Task: estimate the HSE06 result for gallium-site iron (Fe<sub>Ga</sub>) in ZnInGaO<sub>4</sub> (indium gallium zinc oxide) (R3m) (ordered host lattice, charge-neutral defect, N↑ − N↓ = 5).
Answer: radial distance R of the 3 nearest O atoms from Fe 1.93 Å, longitudinal force constant Φ<sub>L</sub>(Fe–O) for the 3 O atoms nearest to Fe 7.5 eV/Å², distance from Fe to each of its 4th through 5th closest O neighbors 2.00 Å and bond-stretching force constant k between Fe and its 4th through 5th closest O atoms 4.2 eV/Å²